Computed values

| crystal | case | functional | stockholder (Hirshfeld) charge on Sc [e] | Hirshfeld fragment charge of the amide (NH2) ligand [e] | Hirshfeld charge on one –OCH2CH3 ligand [e] |
|---|---|---|---|---|---|
| gaseous Sc(NH2)(OEt)2 | name: amidodiethoxoscandium | ωB97X-D3(BJ) | 0.78 | -0.25 | -0.27 |